DFT results

Compound  Space group  Case  Theory  Remark  Result
In₂AlGaS₄  I4̄2m  lattice fixed to that of In₂AlGaSe₄  DFT (r2SCAN)  -  DOS within ~0.2 eV of EF 0.111 states/eV per atom
HfTa₃Rh₄  Cm  biaxial ε∥ = +0.8%, (001) plane  DFT-PBEsol  -  DOS within ~0.2 eV of EF 0.800 states/eV per atom; strain energy per atom 2.472 meV/atom; half-trace of the in-plane stress tensor (compression negative) 3.054 GPa
ScZn₃  Fm3̄m  -  DFT (r2SCAN)  -  DOS within ~0.2 eV of EF 0.284 states/eV per atom; mean magnitude of the group velocity on the Fermi surface 8.297 10⁵ m/s
CsRb₃K₂As₂  P3m1  uniaxially strained by +2% along [0001], zero transverse strain  DFT-PBEsol  -  DOS within ~0.2 eV of EF 0.549 states/eV per atom; strain energy per atom 1.149 meV/atom; tension-positive uniaxial stress 0.435 GPa
ZrRuRhZn  Pmmm  -  HISS  -  DOS within ~0.2 eV of EF 0.324 states/eV per atom; mean magnitude of the group velocity on the Fermi surface 6.247 10⁵ m/s
VNbP2  Pmc21  -  DFT-PBEsol  -  DOS within ~0.2 eV of EF 0.409 states/eV per atom; VRH shear modulus G 116.4 GPa; Young's modulus (Voigt–Reuss–Hill average) 284.0 GPa; Poisson's ratio from the Hill-averaged bulk and shear moduli 0.220; longitudinal acoustic velocity (polycrystalline average) 7.382 km s⁻¹; transverse wave speed cT in a polycrystalline solid 4.425 km s⁻¹
Cs₂WBr₆  Fm3̄m  -  DFT (LDA)  doubtful: a missing or small moment may come from starting with too little spin, or none  DOS within ~0.2 eV of EF 1.302 states/eV per atom
Ag₂Sn₃  P3̄m1  lattice fixed to that of Ag₂In₃  DFT (r2SCAN)  -  DOS within ~0.2 eV of EF 0.397 states/eV per atom